Formula, Space group, System, Method, Result, experimental value
ZrAs2Se5, Pnma, -, r²SCAN+rVV10, mass per unit volume 5.49 g/cm3; E_hull (compound itself excluded from the hull) 14 meV atom⁻¹; cohesive energy (E_coh) 3.87 eV per atom, -
SiP2ON4, P2_1, no spin, r²SCAN+rVV10, mass per unit volume 3.16 g/cm3; cohesive energy (E_coh) 5.09 eV per atom, -
Mo2SrO5, P-1, -, r2SCAN meta-GGA, mass per unit volume 5.29 g/cm3; E_hull (compound itself excluded from the hull) 50 meV atom⁻¹; cohesive energy (E_coh) 5.86 eV per atom, -
Ag3LuBr6, R-3, -, r²SCAN+rVV10, mass per unit volume 5.94 g/cm3; E_hull (compound itself excluded from the hull) 28 meV atom⁻¹; cohesive energy (E_coh) 3.36 eV per atom, -
ZrMgSe3, P2_1/m, -, r²SCAN+rVV10, mass per unit volume 4.90 g/cm3; E_hull (compound itself excluded from the hull) 31 meV atom⁻¹; cohesive energy (E_coh) 4.68 eV per atom; density of states at the Fermi level 0.12 per eV per atom, -
Ga2Mg3O4, P1, -, r2SCAN meta-GGA, mass per unit volume 3.42 g/cm3; E_hull (compound itself excluded from the hull) 443 meV atom⁻¹; cohesive energy (E_coh) 4.40 eV per atom, -
Ni2Sb2Se5, Cm, -, r²SCAN+rVV10, mass per unit volume 6.30 g/cm3; E_hull (compound itself excluded from the hull) 49 meV atom⁻¹; cohesive energy (E_coh) 3.50 eV per atom, -
cubic tin telluride, -, -, r²SCAN+rVV10, mass per unit volume 6.46 g/cm3; E_hull (compound itself excluded from the hull) -39 meV atom⁻¹; cohesive energy (E_coh) 3.27 eV per atom; density of states at the Fermi level 0.00 per eV per atom, "density = 6.45 g/cm³ (cubic), cohesive energy = 568 kJ/mol, or 2.94 eV per atom (heats of formation)"
ThCl4, P21/c, no spin, r²SCAN+U+rVV10, mass per unit volume 4.41 g/cm3, ThCl4 (orthorhombic): density = 4.59 g/cm³
Hf6Ge, Cm, -, r2SCAN meta-GGA, mass per unit volume 12.89 g/cm3; E_hull (compound itself excluded from the hull) 50 meV atom⁻¹; cohesive energy (E_coh) 6.27 eV per atom; density of states at the Fermi level 0.56 per eV per atom, -
NbHf3H8, Pm-3m, -, r2SCAN meta-GGA, mass per unit volume 10.41 g/cm3; E_hull (compound itself excluded from the hull) 16 meV atom⁻¹; cohesive energy (E_coh) 4.14 eV per atom; density of states at the Fermi level 0.40 per eV per atom, -
PdCu3O4, Cmmm, -, r²SCAN+U+rVV10, mass per unit volume 6.74 g/cm3; E_hull (compound itself excluded from the hull) 13 meV atom⁻¹, -
MnCu5O4, C2/m, -, r²SCAN+U, mass per unit volume 6.50 g/cm3; E_hull (compound itself excluded from the hull) 44 meV atom⁻¹; density of states at the Fermi level 0.07 per eV per atom, -
germanium disulfide (GeS2), Pmc2_1, -, r²SCAN+rVV10, mass per unit volume 3.29 g/cm3; cohesive energy (E_coh) 3.77 eV per atom, "GeS2 (phase not stated): density = 2.9 g/cm³, cohesive energy = 3.63 eV per atom (heats of formation)"
Hg2ZnS3, P1, -, r²SCAN+rVV10, mass per unit volume 6.95 g/cm3; E_hull (compound itself excluded from the hull) 23 meV atom⁻¹; cohesive energy (E_coh) 2.53 eV per atom, -
Sc2CuTe2F4, C2/m, -, r²SCAN+rVV10, mass per unit volume 4.44 g/cm3; E_hull (compound itself excluded from the hull) 44 meV atom⁻¹; cohesive energy (E_coh) 5.12 eV per atom; density of states at the Fermi level 0.17 per eV per atom, -
InCo2AgTe6, P2_1/c, -, r²SCAN+rVV10, mass per unit volume 6.69 g/cm3; E_hull (compound itself excluded from the hull) 72 meV atom⁻¹; cohesive energy (E_coh) 3.25 eV per atom; density of states at the Fermi level 0.39 per eV per atom, -
AlHfF7, P-1, -, r²SCAN+rVV10, mass per unit volume 5.51 g/cm3; cohesive energy (E_coh) 5.86 eV per atom, -
ZrMg2O4, C2/c, -, r2SCAN meta-GGA, mass per unit volume 4.43 g/cm3; E_hull (compound itself excluded from the hull) 50 meV atom⁻¹; cohesive energy (E_coh) 6.18 eV per atom, -
Mn3V2C3, C2/m, -, r2SCAN meta-GGA, mass per unit volume 6.05 g/cm3; E_hull (compound itself excluded from the hull) 71 meV atom⁻¹; cohesive energy (E_coh) 5.51 eV per atom; density of states at the Fermi level 0.39 per eV per atom, -
VSbO4Se, P2_1, -, r²SCAN+U+rVV10, mass per unit volume 5.42 g/cm3; E_hull (compound itself excluded from the hull) 53 meV atom⁻¹, -
ordered In0.4Ga0.6N, P2_1, -, r2SCAN meta-GGA, mass per unit volume 6.56 g/cm3; E_hull (compound itself excluded from the hull) 16 meV atom⁻¹; cohesive energy (E_coh) 4.14 eV per atom, -
HgNdCsTe3, Cmcm, -, r²SCAN+rVV10, mass per unit volume 6.28 g/cm3; E_hull (compound itself excluded from the hull) -32 meV atom⁻¹, -
TlPd6NiH2, P4/mmm, -, DFT (PBEsol), mass per unit volume 12.08 g/cm3; E_hull (compound itself excluded from the hull) 53 meV atom⁻¹; density of states at the Fermi level 0.89 per eV per atom, -
Ga2Mg2PN5, Cc, -, r²SCAN+rVV10, mass per unit volume 4.35 g/cm3; cohesive energy (E_coh) 4.70 eV per atom, -
cesium telluride (Cs2Te), P-3m1, -, r2SCAN meta-GGA, mass per unit volume 3.94 g/cm3; cohesive energy (E_coh) 2.33 eV per atom, Cs2Te (Pnma): density = 4.3 g/cm³ (pycnometric)
Ir2BaO5, Cmcm, -, r2SCAN meta-GGA, mass per unit volume 9.37 g/cm3; E_hull (compound itself excluded from the hull) 53 meV atom⁻¹; cohesive energy (E_coh) 5.26 eV per atom; density of states at the Fermi level 0.39 per eV per atom, -
Sc3Fe3GaGe2, P-62m, -, r2SCAN meta-GGA, mass per unit volume 5.80 g/cm3; E_hull (compound itself excluded from the hull) 52 meV atom⁻¹; cohesive energy (E_coh) 4.61 eV per atom; density of states at the Fermi level 0.37 per eV per atom, -
LiLaV2O6, Cmmm, -, r2SCAN meta-GGA, mass per unit volume 5.14 g/cm3; E_hull (compound itself excluded from the hull) 106 meV atom⁻¹; cohesive energy (E_coh) 6.09 eV per atom; density of states at the Fermi level 0.26 per eV per atom, -
V2NaO4, Pnma, -, r²SCAN+U, mass per unit volume 4.42 g/cm3; E_hull (compound itself excluded from the hull) -4 meV atom⁻¹, -
AlGeSe, P6_3mc, -, r²SCAN+rVV10, mass per unit volume 4.10 g/cm3; E_hull (compound itself excluded from the hull) 11 meV atom⁻¹; cohesive energy (E_coh) 4.08 eV per atom, -
NbCrYO6, P2/c, -, r²SCAN+U, mass per unit volume 5.36 g/cm3; E_hull (compound itself excluded from the hull) 39 meV atom⁻¹; density of states at the Fermi level 0.10 per eV per atom, -